First-principles data

O interstitial in 5:1:3 (In:Ga:Zn) amorphous In-Ga-Zn oxide (mean over sites, E_F = E_CBM, vs. ½O2) was studied in DD-PBE0 (remark: a learned potential made the glass; not checked against measurements, and a related check on crystals missed), where its defect formation energy, q = 0 equals 0.87 eV and its defect formation energy, q = -2 equals -1.18 eV.
Within RPBE on rescaled r2SCAN geometries, an isolated 0.71 nm thick (111) slab of cubic Al3Sc (Pm-3m) (3-atomic-layer slab, ordered F adsorption on the top side at a coverage of 3.5 × 10¹⁴ atoms/cm², conduction along [10-1] at 300 K) (remark: not checked against measurements) is found to have a ballistic conductance normalised to width of 2.52 G₀/nm, a conductance per unit cross-section in the ballistic limit of 0.273 ×10¹⁵ S/m², a ratio of ballistic conductance per cross-sectional area to that of the bulk of 0.486, a σ/σ_bulk (same constant τ) of 0.269 and a G_bal/G_bal,clean along the same crystal direction of 0.779.
a single In adatom on suspended graphene with a six-atom vacancy formed by removing one hexagonal ring (relaxed adsorption geometry) was studied in r2SCAN+rVV10 (remark: this method missed its lab check), where its vertical distance from the sheet midplane equals 0.00 Å.
O-site P (PO) in alpha-Al2O3 (R-3c) (spin magnetic moments of 0 and 1 μB in charge states +3 and +2, respectively, metastable in charge state +2) was studied in DFT-HSE06 (remark: it has rearranged away from the named sites; one charge is never the lowest (negative U)), where its ΔQ in the one-dimensional configuration coordinate diagram (+3/+2) equals 4.02 amu^½ Å and its max. atomic displacement, +3/+2 equals 0.59 Å.
Within DFT (LDA), rutile-structured TiO2 with Ti-site Hf substitution (1 in 8 f.u.) (P1 phase, epitaxially strained in the (101) plane to match SnO2, axes of the ideal rutile parent cell) (remark: not checked against measurements; for one orientation of the dopants; the cell is polar, so this may be a frozen ferroelectric's response; undoped rutile TiO2 comes out much too soft; includes local shifts around the defects) is found to have a P_ionic from formal oxidation states of 6.0 μC/cm2.
the post-reactive complex for TiBr4 + Al(CH3)3 → Ti(CH3)Br3 + Al(CH3)2Br (ligand exchange, gas phase) (spin singlet) was studied in ωB97M-V//ωB97X-D3(BJ) (remark: not checked against measurements), where its ΔH(298 K) relative to separated reactants equals -77.6 kJ mol⁻¹.
Within transition-state theory on PBEsol with r2SCAN+rVV10's prefactor, a single Co adatom at an A step (with a square microfacet) of Al(111) (remark: the same calculation in r2SCAN+rVV10 missed its lab check on barriers; the adatom is metastable, as it's lower once it enters or rearranges the surface; the prefactor is assumed, and may be tenfold off) is found to have a per-path rate constant for interlayer exchange down the step at 25 °C of 1.4e+08 s⁻¹, a per-path rate constant for interlayer exchange down the step at 100 °C of 1e+09 s⁻¹, a per-path rate constant for interlayer exchange down the step at 250 °C of 1.1e+10 s⁻¹ and a per-path rate constant for interlayer exchange down the step at 400 °C of 3.9e+10 s⁻¹.
Within HSE06 (partly with r2SCAN force constants) + T-matrix and Boltzmann transport, a substitutional W atom (WC) in cubic diamond (C) (charge-neutral, N↑ − N↓ = 2) (remark: the same calculation in r2SCAN missed its lab check; leaves out scattering by the defect's spin or reorientation; from a small supercell, whose images affect the defect strongly) is found to have a defect density required to reduce the lattice thermal conductivity by 10% at 300 K of 1.1e+18 per cm³ and a defect density required to reduce the lattice thermal conductivity by 50% at 300 K of 1.4e+19 per cm³.
Within transition-state theory on r2SCAN+rVV10, HfCl4 adsorbed on a full inhibitor layer of butyl(dimethylamino)dimethylsilane (bound by SiMe2(nBu)(NMe2) → SiC8H20N* + ½ H2; 2.0 per nm²), less one molecule per cell, on clean tungsten (110) surface (1.48 nm² supercell) (remark: not checked against measurements; it binds more strongly between the inhibitors; with estimated vibrations) is found to have an activation energy of non-dissociative desorption at 250 °C (Arrhenius) of 0.48 eV, a log10 A (s⁻¹), molecular desorption, 250 °C of 16.5, a lg(k_des/s⁻¹), molecular desorption, T = 150 °C of 10.8, a lg(k_des/s⁻¹), molecular desorption, T = 250 °C of 11.9 and a lg(k_des/s⁻¹), molecular desorption, T = 350 °C of 12.6.
Within optB88-vdW//rev-vdW-DF2, the reaction Ni(acac)2* → Ni(CH3C(O)CC(CH3)O)(acac)* + H* on Al/Ni-terminated NiAl(110) precovered with 1.2 acac per nm² (1.64 nm² cell, acac: acetylacetonate) (remark: the same calculation in rev-vdW-DF2 missed its lab check on clean surfaces' barriers) is found to have a reaction barrier measured from the adsorbed reactant of 1.64 eV and a transition-state destabilization relative to the clean surface, both energies referenced to the gas (positive = less stable) of -0.29 eV.
The etch step (*O)2SiF2 + CHF3(g) → (*O)SiF3 + *OCHF2 (CHF3 breaking the Si-O back bond; once the site has reacted with 1 HF) on α-cristobalite SiO2(101) with 4.9 F per nm² (1.63 nm² cell) was studied in RPBE//r2SCAN+rVV10 (remark: not checked against measurements), where its pre-reaction adsorption energy (negative = favorable) equals 0.17 eV, its ΔE_rxn from isolated reactants to product equals 0.88 eV and its reaction energy ΔE at the best site identified (product minus isolated reactants) equals 0.65 eV.
Ge-site Sc (ScGe) in tetragonal GeSi3 (P-4m2) (ordered alloy, chemical potentials referenced to the elemental phases) was studied in rev-vdW-DF2 with HSE06 band edges (remark: not checked against measurements), where its midgap formation energy equals 2.08 eV and its favoured charge state with the Fermi energy at the middle of the band gap equals -1 e.
The initial uptake of MoCl5 with no inhibitor on a-Si3N4 (4.3 NH2/nm², 4.3 NH/nm²) vs. a-SiO2 (4.1 OH/nm²) (precursor partial pressure 10 Pa) was studied in transition-state theory on optB88-vdW//r2SCAN+rVV10 (no better than guessing on published processes) (remark: r2SCAN+rVV10 missed its lab check on sticking probabilities; first steps on ideal surfaces, not a film's selectivity; one patch of a glass that a learned potential made; the slab has a lower form; this approach missed its lab check on selectivity; uptake on Si3N4 may be too high; uptake on SiO2 may be too low), where its log10 of the Si3N4/SiO2 uptake rate ratio at 250 °C equals 0.0, its log10 of the Si3N4/SiO2 uptake rate ratio at 400 °C equals 0.4 and its log10 of the Si3N4/SiO2 uptake rate ratio at 550 °C equals 0.5.
Within DFT-r2SCAN, a Zn atom (bonded to 3 O; to 4 O without the defect; 3.55 Å from the defect) at an O vacancy holding one H (charge +1; as H on metal; the missing O was bonded to 2 In and 2 Zn; nearest metals Zn at 2.0 Å, In at 2.2 Å, Zn at 2.2 Å, In at 2.3 Å and Ga at 3.7 Å) in amorphous 5:1:6 indium-gallium-zinc oxide (remark: not checked against measurements; a learned potential made the glass; without the cell's charged background, about 0.2 eV higher per unit of positive charge; with the core hole its sign may differ) is found to have an initial-state Zn 1s core-level shift (CLS) from the mean Zn binding energy in the defect-free film of 0.52 eV and a change in the atom's initial-state Zn 1s binding energy on introducing the defect of 0.22 eV.
Within r2SCAN+rVV10//rev-vdW-DF2, Mo(C6H6)(ads) on O-precovered Mo(110) with an O areal density of 10.7 × 10^14 cm⁻² (surface cell area 1.12 nm²) (remark: the same calculation in rev-vdW-DF2 missed its lab check on clean surfaces; the layer has a lower arrangement that the search missed) is found to have a formation energy, ΔE_form, using solid Mo, CH4 gas and H2 gas as references of 6.37 eV.
Within PBE0-D3(BJ)//ωB97X-D3(BJ), gaseous ZrS (name: zirconium monosulfide) (remark: not checked against measurements; a ground state's spin is unsure; not a one-electron transition, so may not be a spectrum's first strong band) is found to have a vertical ionization energy of 6.83 eV.
A neutral vanadium vacancy defect (Va_V) in hexagonal VN (P-6m2) was studied in RPBE on r2SCAN geometries (remark: not checked against measurements), where its formation energy relative to bulk V equals 4.03 eV.
Within transition-state theory on r2SCAN+rVV10 (no better than guessing on published processes), the initial uptake of TiBr4 after the inhibitor (dimethylamino)trimethylsilane (100 Pa; a layer with a one-molecule gap in each cell wherever it stays, which leaves SiOCH with none) on clean Cu(111) vs. SiOCH modelled as methylated a-SiO2 with 2.8 Si-CH3/nm² and 1.4 OH/nm² (precursor partial pressure 10 Pa) (remark: this method missed its lab check on sticking probabilities; first steps on ideal surfaces, not a film's selectivity; one patch of a glass that a learned potential made; the limits are for a further step that takes 1 s or no time; the slab may have a lower form; this approach missed its lab check on selectivity; uptake on Cu(111) is rough) is found to have a lower bound on the uptake rate on Cu(111) relative to that on SiOCH at 400 °C, as log10 of 1.8, a lower bound on the uptake rate on Cu(111) relative to that on SiOCH at 550 °C, as log10 of -0.7, an upper limit of log10 of the uptake rate on Cu(111) over that on SiOCH at 400 °C of 4.1 and an upper limit of log10 of the uptake rate on Cu(111) over that on SiOCH at 550 °C of 4.1.
Within RPBE+D4, F solute at the Rh(111)∥BLG coincidence-lattice interface (a single solute atom per 0.81 nm², 13:16 in-plane cell ratio, misoriented by 13.9°, graphene strained -1.6%/-1.6%) (remark: not checked against measurements; an idealized interface, with no sites tried inside the graphene) is found to have a segregation energy at the preferred site with respect to the substitutional position in bulk Rh (negative = exothermic) of -3.46 eV.
An In atom (bonded to 5 O and 1 H; to 6 O without the defect; 1.91 Å from the defect) at interstitial H (charge -1; as H on metal; nearest metals In at 1.9 Å, In at 1.9 Å, Zn at 3.5 Å, Zn at 3.5 Å and In at 3.6 Å) in amorphous 4:2:3 indium-gallium-zinc oxide was studied in DFT-r2SCAN (remark: such values missed their lab check, which had only other elements; a learned potential made the glass; usually not the lowest form at this charge; includes a lasting rearrangement of the glass), where its ¹¹⁵In quadrupolar coupling constant C_Q equals 102 MHz and its EFG asymmetry parameter η equals 0.81.
the gas-phase dissociation SiHMe → SiH + CH3 was studied in B2GP-PLYP-D3(BJ)//ωB97X-D3(BJ) (remark: not checked against measurements), where its BDE(0 K) equals 3.03 eV.
Within RPBE on rescaled r2SCAN geometries, an isolated 0.24 nm thick (111) slab of cubic Ag (Fm-3m) (conduction along [1-21] at 300 K, thickness of 1 atomic plane) (remark: not checked against measurements) is found to have a G_ball/W (ΔE_F = -0.2 eV) of 2.75 G₀/nm, a G_ball/W (ΔE_F = -0.1 eV) of 2.79 G₀/nm, a G_ball/W (ΔE_F = +0.1 eV) of 2.87 G₀/nm and a G_ball/W (ΔE_F = +0.2 eV) of 2.90 G₀/nm.
Within rev-vdW-DF2, a 4-layer stack of InSe in AbbA BccB CbbC AccA stacking (stacking listed bottom to top, anions in uppercase) (remark: not checked against measurements) is found to have a valence band maximum with respect to the top-surface vacuum level of -5.638 eV and a conduction band edge E_c relative to the vacuum level on the upper side of -5.033 eV.
GaN (P63mc) with Ge on 1.39% of the N sites (6.1×10²⁰ cm⁻³) (periodic array of neutral dopants, at the undoped r2SCAN lattice, no spin-orbit coupling) was studied in TASK on r2SCAN geometries (remark: not checked against measurements), where its calculated majority-spin in-gap impurity band centroid above the valence band edge equals 0.79 eV, its calculated in-gap impurity band minimum above the VBM (majority spin) equals 0.71 eV, its calculated upper edge of the majority-spin impurity band in the gap, measured from the valence band maximum equals 0.87 eV, its proportion of majority-spin in-gap impurity band states occupied by electrons equals 100 %, its Ge character of the majority-spin in-gap impurity band equals 29 % and its proportion of the impurity-induced majority-spin gap states on the germanium atom's nearest neighbours equals 22 %.